Simulation summary

Compound  Space group  System  Functional  Remark  Result
Y$_4$Ag$_4$Se$_3$STe$_4$  Cm, #8  -  MACE-MPA-0 (machine-learned potential)  -  cell volume per atom 27.4 A^3/atom
WRu$_2$Zn  Fm-3m, #225  neutral Zn-on-W antisite, 32 atoms per supercell  r2SCAN meta-GGA  -  N(E) within ~0.4 eV of E$_F$ 0.357 states/eV per atom
NbCo$_3$  Pmmn, #59  (001)-oriented surface, 9.0 Å thick  DFT (PBEsol)  doubtful  magnetic moment per atom 0.47 μB/atom
HfZr$_2$CN$_2$  I4/mmm, #139  (110)-oriented surface, 11.4 Å thick  r2SCAN meta-GGA  -  average nearest-neighbor distance 2.238 Å; distance between the top and bottom atomic planes of the slab 9.281 Å; shortest interatomic contact 2.167 Å
TiPt$_3$Si$_6$  P3m1, #156  (11-20)-oriented surface, 5.7 Å thick  r2SCAN meta-GGA  -  N(E) within ~0.2 eV of E$_F$ 0.396 states/eV per atom
U$_2$AsN$_2$  P-3m1, #164  (11-20)-oriented surface, 5.7 Å thick  DFT-LDA  -  magnetic moment per atom 0.48 μB/atom
sudovikovite (platinum diselenide)  -  B substituting for Pt, on 1 of 9 sublattice sites  MS1  doubtful: it includes the strain energy of another functional's geometry  ΔE$_{sub}$ 2.62 eV
RhSbSe$_4$  -  As substituting for Se (next to 1 Rh and 2 Sb) in a sheet, on 1 of 24 sublattice sites  HISS  doubtful  cell spin magnetic moment 1 μ_B